DFT results

## amorphous InGaZnO₄ bearing 6.9 OH groups per square nanometer, surface O atom (bonded to Ga and In, and to Sn of the adsorbate; 0.4 Å below the adsorbate-free surface's top heavy atom) beside the adsorbed product of the step O-Sn(iPr)(NMe2)2* + H2O → O-Sn(iPr)(NMe2)(OH)* + HNMe2 (earlier: Sn(iPr)(NMe2)3 binds at O-H and loses NMe2 as HNMe2), coverage 0.86 per nm²
r2SCAN on r2SCAN+rVV10 geometries results
remark: one small patch, and a learned potential made the glass; the surface is metastable, as it has a lower form; the product may have lower forms
Q_Bader of O (ground state): -1.28 e
atoms-in-molecules (AIM) charge on O with the core vacancy present and its charge counted: -0.79 e

## beta-gallium sesquioxide in C2/m, #12, defect pair of Ga-site In and Ga-site Be, charge -1, on the Ga site with 4 O at 1.84 to 1.87 Å and the Ga site with 6 O at 1.94 to 2.07 Å, atom: O with 1 Be at 1.65 Å, 1 Ga at 1.91 Å and 1 In at 2.08 Å, 1.7 Å from the defect
r2SCAN results
QTAIM atomic charge of O in the ground state: -1.41 e
Δq_Bader(O) relative to the pristine bulk: -0.11 e

## a-HfO₂ with F coverage of 6.7 nm⁻², surface O atom (bonded to 3 Hf, and to Al of the adsorbate; 3.1 Å below the adsorbate-free surface's top heavy atom) beside intact adsorbed AlMe3, coverage 0.84 per nm²
r2SCAN on r2SCAN+rVV10 geometries results
remark: one small patch, and a learned potential made the glass; the surface is metastable, as it has a lower form
Q_Bader of O (ground state): -1.47 e
atoms-in-molecules (AIM) charge on O with the core vacancy present and its charge counted: -0.89 e

## hydroxylated α-Al2O3(0001), with 15.3 bridging OH per nm², surface O atom (bonded to H, and to Mo of the adsorbate; donating an H bond to O; 0.9 Å above the adsorbate-free surface's top heavy atom) beside reacted MoCl5 (turned into Cl5HMoO (with OH from the slab, with no bond to the surface)), coverage 0.73 per nm²
r2SCAN on r2SCAN+rVV10 geometries results
remark: other products may be lower
Q_Bader of O (ground state): -1.19 e
atoms-in-molecules (AIM) charge on O with the core vacancy present and its charge counted: -0.80 e

## hydroxylated h-La₂O₃(0001) with 10.0 OH nm⁻², surface O atom (bonded to 2 La, and to Zr of the adsorbate; 0.1 Å below the adsorbate-free surface's top heavy atom; one of 2 alike) beside the adsorbed product of the step O-H* + O-Zr(NMe2)3* → (O)2Zr(NMe2)2* + HNMe2 (earlier: Zr(NMe2)4 binds at O-H and loses NMe2 as HNMe2), coverage 0.83 per nm²
r2SCAN on r2SCAN+rVV10 geometries results
remark: one of several forms of this termination; the surface is metastable, as it has a lower form; the product may have lower forms; a little less sure, as it converged slowly
atoms-in-molecules (AIM) charge on O with the core vacancy present and its charge counted: -0.81 e

## hafnium zirconate in Pc, #7, defect pair of Hf-site Ta and Zr-site Al, polar orthorhombic phase, Hf and Zr in alternate (001) planes, charge -2
r2SCAN results
Bader atomic charge at a single O site (distance to defect centre: 0.7 Å): -1.36 e
Bader atomic charge at a single O site (distance to defect centre: 2.1 Å): -1.38 e
Bader atomic charge at a single O site (distance to defect centre: 2.3 Å): -1.31 e
Bader atomic charge at a single O site (distance to defect centre: 2.6 Å): -1.34 e
Bader atomic charge at a single O site (distance to defect centre: 2.8 Å): -1.42 e
Bader atomic charge at a single Zr site (distance to defect centre: 2.9 Å): 2.38 e

## monoclinic zirconium(IV) oxide in P2₁/c, #14, defect pair of Zr-site Ge and Zr-site Ge, charge -2
r2SCAN results
Bader atomic charge at a single O site (distance to defect centre: 3.0 Å): -1.33 e
Bader atomic charge at a single Zr site (distance to defect centre: 3.1 Å): 2.67 e
Bader atomic charge at a single O site (distance to defect centre: 3.1 Å): -1.31 e
Bader atomic charge at a single O site (distance to defect centre: 3.3 Å): -1.33 e
Bader atomic charge at a single O site (distance to defect centre: 3.4 Å): -1.30 e
Bader atomic charge at a single O site (distance to defect centre: 3.7 Å): -1.35 e

## (2×2)-O/Ru(0001) (0.25 ML, hcp hollow), O atom (in C12H9Co2O6; bonded to C, and to Ru of the surface; O-C 1.28 Å, O-surface Ru 2.11 Å) of reacted dicobalt hexacarbonyl tert-butylacetylene (split into C12H9Co2O6 (on O and Ru) and H (on Ru)), coverage 0.57 per nm²
r2SCAN on r2SCAN+rVV10 geometries results
remark: other products may be lower
Q_Bader of O (ground state): -1.13 e
atoms-in-molecules (AIM) charge on O with the core vacancy present and its charge counted: -0.73 e
Bader electrons gained by the adsorbate upon core-hole creation (overestimates the charge transfer): 0.74

## beta-Si3N4 in P63/m, Hf on Si's site next to O on N's site, charge -3, on the N site with 3 Si at 1.73 to 1.74 Å, atom: O with 1 Si at 1.65 Å and 1 Hf at 1.99 Å, part of the defect
r2SCAN results
QTAIM atomic charge of O in the ground state: -1.47 e

## hafnium(IV) silicate in I4₁/amd, #141, defect pair of H in an interstitial position and Hf-site La, charge 0
r2SCAN results
Bader atomic charge at a single O site (distance to defect centre: 1.3 Å): -1.49 e
Bader atomic charge at a single O site (distance to defect centre: 1.9 Å): -1.50 e
Bader atomic charge at a single Si site (distance to defect centre: 2.2 Å): 3.19 e
average Bader charge of 2 O atoms 2.3 Å from the defect center: -1.50 e
Bader atomic charge at a single Si site (distance to defect centre: 2.9 Å): 3.18 e
Bader atomic charge at a single O site (distance to defect centre: 2.9 Å): -1.50 e

## hydroxylated α-cristobalite SiO₂(101) (single silanols, 4.9 OH/nm²), surface O atom (bonded to Si, and to Sb of the adsorbate; 0.4 Å below the adsorbate-free surface's top heavy atom) beside the adsorbed product of the step O-Sb(OEt)2* + Sb(SiMe3)3 → O-Sb(OEt)(Sb(SiMe3)2)* + SiMe3(OEt) (earlier: Sb(OEt)3 binds at O-H and loses OEt as EtOH), coverage 0.61 per nm²
r2SCAN on r2SCAN+rVV10 geometries results
remark: the product may have lower forms
Q_Bader of O (ground state): -1.48 e

## amorphous Ta₂O₅ bearing 4.7 OH groups per square nanometer, surface O atom (bonded to H and Ta, and to Al of the adsorbate; 1.0 Å below the adsorbate-free surface's top heavy atom) beside the adsorbed product of the step O-H* + AlMe2(OiPr) → O-AlMe(OiPr)* + CH4, coverage 0.79 per nm²
r2SCAN on r2SCAN+rVV10 geometries results
remark: one small patch, and a learned potential made the glass; the surface is metastable, as it has a lower form; the product may have lower forms
Q_Bader of O (ground state): -1.42 e
atoms-in-molecules (AIM) charge on O with the core vacancy present and its charge counted: -1.01 e

## bixbyite yttrium sesquioxide, defect pair of Y-site Zr and O-site F, charge 0, on the Y site with 6 O at 2.25 to 2.33 Å, atom: O with 1 Zr at 2.07 Å and 3 Y at 2.28 to 2.35 Å, 2.1 Å from the defect
r2SCAN results
QTAIM atomic charge of O in the ground state: -1.45 e
Δq_Bader(O) relative to the pristine bulk: 0.02 e

## bare zinc-blende ZnS(110), O atom (bonded to Mo, and to Zn of the surface; one of 2 alike) of intact adsorbed MoO2Cl2, coverage 0.82 per nm²
r2SCAN on r2SCAN+rVV10 geometries results
remark: less sure, as electrons probably drifted into a level that the hole pulls down
atoms-in-molecules (AIM) charge on O with the core vacancy present and its charge counted: -0.61 e
Bader electrons gained by the adsorbate upon core-hole creation (overestimates the charge transfer): 0.46

## quartz-type germanium(IV) oxide, defect pair of an O vacancy and Ge-site Al, charge +1, atom: O with 3 Ge at 1.85 to 2.01 Å, 2.0 Å from the defect
r2SCAN results
QTAIM atomic charge of O in the ground state: -1.27 e
Δq_Bader(O) relative to the pristine bulk: -0.01 e

## c-diindium trioxide, defect pair of an In vacancy and In-site Mo, charge 0, on the In site with 6 O at 2.18 Å and the In site with 6 O at 2.13 to 2.23 Å
r2SCAN results
Bader atomic charge at a single O site (distance to defect centre: 1.4 Å): -1.01 e
Bader atomic charge at a single O site (distance to defect centre: 1.5 Å): -1.14 e
mean Bader charge on the 2 O atoms in the lower-valued of 2 groups at 2.8 Å from the defect centre: -1.25 e
partial charge q from Bader analysis of one O atom 2.8 Å away from the defect center, the higher in signed value of 2 types there: -1.15 e
Bader atomic charge at a single In site (distance to defect centre: 2.9 Å): 1.92 e
Bader atomic charge at a single In site (distance to defect centre: 3.0 Å): 1.92 e

## amorphous SiO₂ capacitor with W(110) electrodes and 1.8 excess O atoms per nm², O atom (bonded to 2 Si at 1.61 to 1.67 Å with an angle of 126°; 2.4 Å from the defect's centre; 3.4 Å into the amorphous SiO2 from the electrode's outer plane) at an O vacancy (1.7 Å into the amorphous SiO2 from the electrode's outer plane) in a stack
r2SCAN results
remark: one small model of the interface; the stack has a lower, rebuilt form
topological (Bader) charge of O in the ground state: -1.67 e
screening charge (electrons gained) on the core-hole atom in bands within roughly 1 eV of E_F: -0.01